HfW3S8 (P-6m2, hexagonal); PBE+D3(BJ); electronic density of states near the Fermi level (within about 0.4 eV) 0.106 states/eV per atom
GaCuAsCl (I212121, orthorhombic); PBE+D3(BJ) (remark: doubtful: the gap is so narrow that the bands may be inverted); conduction-band effective mass 0.08 m₀
ZnSiPAs (R3m), -2% biaxial strain in the (0001) plane; vdW-DF-cx; volume per atom 20.2 Å³/atom
monoclinic KO3Cl (P21/m); DFT-PBEsol; static dielectric constant κ 5.1 [measured: static permittivity = 5.1 (293 K)]